First-principles data

NaInSn2 (C2221) was studied in DFT (r2SCAN), where its density equals 5.15 g/cm3, its signed distance to the hull of all other phases (positive above) equals 7 meV per atom and its cohesive energy of the solid equals 2.71 eV per atom.
Within DFT (r2SCAN), LaRh2Si2 (I4/mmm) is found to have a formation enthalpy of -1.13 eV per atom.